## tetragonal Na₆AsPS₈ [No. 81], neutral vacant sodium site (site 3 of 4), 32 atoms/cell
r2SCAN results
average outward movement of the atoms coordinating the defect site: 0.083 Å
largest host-atom relaxation distance: 0.316 Å

## orthorhombic GeSnO₄ [No. 65]
PBE results
unit cell dimension a: 6.524 Å
lattice constant b: 6.637 Å
cell length c: 3.077 Å
crystal density: 6.365 g/cc
nearest-neighbor distance averaged over all atoms: 1.952 Å
shortest interatomic distance d_min: 1.914 Å

## monoclinic IrRu₃O₈ [No. 12]
PBE results
density of states within about 0.4 eV of the Fermi energy: 0.533 states/eV per atom

## monoclinic Zn₄MgO₅ [No. 8], neutral vacant zinc site (site 1 of 4), 30 atoms/cell
PBEsol results
net spin magnetisation per cell: 1.959 Bohr magnetons
max. atomic spin moment ms: 0.228 Bohr magnetons

## monoclinic Ga₃In₉La₂ [No. 8]
PET-OMat-S (machine-learned potential) results
V/N: 26.2 Å³/atom

## monoclinic NbLuSe₆ [No. 6]
PBE+D3(BJ) results
V/N: 22.2 Å³/atom

## orthorhombic SnInAg₆ [No. 25], neutral vacant silver site (site 4 of 4), relative to the pure elements, supercell of 32 atoms
revPBE results
remark: doubtful: it includes the strain energy of another functional's geometry
E_f: 0.56 eV

## tetragonal AlNaGe [No. 129]
MACE-MPA-0 (machine-learned potential) results
enthalpy of formation: -0.21 eV atom⁻¹

## Pt2GeSi [Pmma]
PBEsol results
enthalpy of formation: -0.53 eV atom⁻¹

## orthorhombic CoSi [No. 62]
LDA results
density of states within about 0.4 eV of the Fermi energy: 0.546 states/eV per atom

## GeSiO4 [C2]
RPBE+D3 results
enthalpy of formation: -2.08 eV atom⁻¹

## hexagonal InPtLa [No. 189]
r2SCAN results
enthalpy of formation: -1.11 eV atom⁻¹

## monoclinic CdZn₃S₂SeTe [No. 8]
PBEsol results
enthalpy of formation: -0.58 eV atom⁻¹

## hexagonal Al₆ThLu [No. 187]
r2SCAN results
density of states within about 0.4 eV of the Fermi energy: 0.287 states/eV per atom

## monoclinic Mo₂SSe₃ [No. 11], isolated sheet, 1 ML
SevenNet-l3i5+D3(BJ) (machine-learned potential) results
cleavage energy Ecl: 0.51 J m⁻²

## monoclinic InAlSc₄N₆ [No. 12]
PW91 results
theoretical VBM–CBM gap: 0.94 eV